crystal & space group & method & formation energy from the elements [eV atom⁻¹] & expt. \\
\hline
Bi$_4$In$_2$S$_9$ & P$\bar{3}$c1 & r2SCAN+rVV10 & -0.50 & - \\
Sr3MoO6 & Cmc21 & r2SCAN & -2.75 & - \\
Bf-titanium monoboride & - & r2SCAN & -0.89 & TiB (Pnma): formation enthalpy -38.3 kcal/mol, or -0.83 eV/atom (298 K, high-temperature equilibrium) \\
LiIn & Fd-3m & r2SCAN & -0.36 & - \\
Sr$_3$Ta$_2$O$_8$ & C2/c & HSE06 & -3.07 & - \\
Nd$_2$CoN$_3$ & Immm & r2SCAN & -1.08 & - \\
Nd$_2$Pd$_3$Pb$_5$ & Cmc2$_1$ & r2SCAN & -0.56 & - \\
HfZrPt$_6$ & P6$_3$/mmc & r2SCAN & -1.14 & - \\
CuHgMn2O6 & C2/m & r2SCAN+U & -1.35 & - \\
CuHgInTe$_3$ & C222$_1$ & r2SCAN & -0.31 & - \\
YGeTe$_4$ & Cmc2$_1$ & r2SCAN+rVV10 & -0.67 & - \\
Ti$_5$TaC$_6$ & C2/m & r2SCAN & -0.98 & - \\
Mg$_2$GeSiAs$_4$ & I$\bar{4}$ & r2SCAN & -0.39 & - \\
CuAu-type NiPt & - & r2SCAN+rVV10 & -0.13 & Pt0.5Ni0.5 (alloy, Fm-3m): formation enthalpy -9.264 kJ/mol (298 K, solid solution, from solid Pt and Ni) \\
Mn$_2$FeGe$_3$ & Cmmm & r2SCAN & -0.08 & - \\
Ca$_3$Bi$_2$Te$_6$ & R$\bar{3}$m & HSE06 & -1.11 & - \\
Sr$_3$TaSb$_3$O & Pnma & r2SCAN+rVV10 & -1.42 & - \\
YZnAlGe2 & P3m1 & r2SCAN & -0.52 & - \\
NbCrSi & P$\bar{6}$2m & r2SCAN & -0.46 & - \\
Y$_6$FeBi$_2$ & P$\bar{6}$2m & r2SCAN & -0.51 & - \\
ErNiSi3 & Cmmm & r2SCAN & -0.71 & - \\
BaCdO$_2$ & Pnma & r2SCAN & -2.05 & - \\
HgAl4As4S & R3m & r2SCAN & -0.58 & - \\
Ac$_5$Rh$_2$O$_{12}$ & C2/m & r2SCAN & -2.74 & - \\